Ga1 N2 Y1 [P4/mmm] by PET-OMat-S (machine-learned potential) => lowest zone-center optical phonon frequency (negative if imaginary) -246.6 cm-1
Sn3STe2 [P-3m1], -1% uniaxial strain along [0001] by PBE => lowest zone-center optical phonon frequency (negative if imaginary) -65.06 cm-1
P1 W1 [P-6m2] by PBEsol => lowest zone-center optical phonon frequency (negative if imaginary) 403.9 cm-1
Ge3 N8 Si2 Sn1 [Pm] by MACE-MPA-0 (machine-learned potential) => lowest zone-center optical phonon frequency (negative if imaginary) 82.31 cm-1
Ga1 In3 S2 Se2 [P3m1], (0001)-plane biaxial strain: -3% by r2SCAN+rVV10 => lowest zone-center optical phonon frequency (negative if imaginary) 19.55 cm-1
magnesite (MgCO3), ε_[11-20] = +3.6%, uniaxial by PBE => lowest zone-center optical phonon frequency (negative if imaginary) 191.7 cm-1, average electronic part of the relative permittivity 2.741, zero-frequency electronic refractive index (directional average) 1.656; vs observed: unstrained MgCO3 (calcite type, R-3c): refractive index = 1.634 (geometric mean of ordinary (twice) and extraordinary indices)
Hg4ZnS5 [R3m] by PET-MAD-S 1.6 (machine-learned potential) => lowest zone-center optical phonon frequency (negative if imaginary) 19.31 cm-1
Ge1 Ni5 Pd1 Si5 [Pmm2] by MACE-MPA-0 (machine-learned potential) (remark: doubtful) => lowest zone-center optical phonon frequency (negative if imaginary) 67.07 cm-1
Ba2 O6 Ti1 Zr1 [Fm-3m] by SevenNet-0 (machine-learned potential) => lowest zone-center optical phonon frequency (negative if imaginary) 88.70 cm-1
Ge1 Pb1 V6 [P-6m2] by PET-OMAD-S (machine-learned potential) => lowest zone-center optical phonon frequency (negative if imaginary) 68.12 cm-1
Al2 N1 P1 [R3m], under biaxial strain of +2.4% in the (0001) plane, other dimensions fixed by vdW-DF-cx => lowest zone-center optical phonon frequency (negative if imaginary) 148.9 cm-1
P1 Zr1 [P63/mmc], keeping the ZrAs lattice by PET-OMat-S (machine-learned potential) => lowest zone-center optical phonon frequency (negative if imaginary) 82.50 cm-1
O6 Pb1 Sr2 Zr1 [Fm-3m] by PBEsol => lowest zone-center optical phonon frequency (negative if imaginary) -190.8 cm-1
β-CuCl by PBEsol => lowest zone-center optical phonon frequency (negative if imaginary) 36.63 cm-1
N3 Sc2 Y1 [I4/mmm], (001)-plane biaxial strain: +0.8% by r2SCAN => lowest zone-center optical phonon frequency (negative if imaginary) 153.1 cm-1
As1 Br1 Na1 Y1 [R3m], (0001)-plane biaxial strain: +1% by PET-OMAD-S (machine-learned potential) => lowest zone-center optical phonon frequency (negative if imaginary) 73.36 cm-1
Ge1 Hf1 O8 Ti2 [Pmm2] by PBEsol => lowest zone-center optical phonon frequency (negative if imaginary) 38.05 cm-1, average electronic part of the relative permittivity 5.370, zero-frequency electronic refractive index (directional average) 2.317
Hg4 Se3 Te1 [P3m1] by SevenNet-0 (machine-learned potential) => lowest zone-center optical phonon frequency (negative if imaginary) 15.26 cm-1
Al2 Si2 Y1 [P-3m1] by PBEsol => lowest zone-center optical phonon frequency (negative if imaginary) 151.4 cm-1
Ge1 S1 Se1 [P3m1] by MACE-MPA-0+D3(BJ) (machine-learned potential) => lowest zone-center optical phonon frequency (negative if imaginary) 138.5 cm-1
beta-cristobalite SiO2 [I-42d], at 2.5 GPa by PBE => lowest zone-center optical phonon frequency (negative if imaginary) 162.6 cm-1, average electronic part of the relative permittivity 2.308; vs observed: SiO2 (amorphous) at ambient pressure: electronic permittivity = 2.25
fluorite MgF2 [Fm-3m], -2% uniaxial strain along [110] by vdW-DF-cx => lowest zone-center optical phonon frequency (negative if imaginary) 295.1 cm-1
Al1 As2 Ga2 Sb1 [I-4m2], (001)-plane biaxial strain: +1% by PBE => lowest zone-center optical phonon frequency (negative if imaginary) 58.68 cm-1
FeSi-type OsSi [P213] by PBE => lowest zone-center optical phonon frequency (negative if imaginary) 121.2 cm-1